Computed values

formula; space group; system; method; remark; theoretical E_g [eV]; experiment
CoMnZrGe; F4̄3m; -; B3PW91; -; 1.48; -
GaSbSe₄; P4̄2c; -; DFT (r2SCAN); -; 1.81; -
ScLu₃Se₃O₄; Amm2; cell parameters taken from Lu₃ScS₃O₄; hybrid DFT (HSE06); doubtful: the k-mesh, or the interpolation on it, may be too coarse; 1.36; -
Al₄N₂PAs; Pm; -; DFT (PBEsol); -; 0.00; -
GeNb₃C₃Sn; Pmm2; (001)-plane biaxial strain: +1.5%; hybrid DFT (HSE06); -; 0.00; -
NbK₂O₃F; I4mm; -; DSH; -; 4.81; -
ZnLaSi; I4₁md; -; hybrid DFT (HSE06); -; 0.00; -
AlInTaHf; P4mm; -; DFT (r2SCAN); -; 0.00; -
In₂CdCo₆Sc₃; C2/m; -; HISS+SOC; -; 0.00; -
FeO₄; I4̄2m; under 6 GPa pressure; DSH; -; 1.88; -
AlCuW; P3₁12; -; HISS+SOC; -; 0.00; -
2H-tungsten diselenide; -; strained +3.6% in shear between [112̄0] and [11̄00]; DFT (LDA); -; 0.83; unstrained WSe2 (layer-type, P63/mmc): band gap 1.2 eV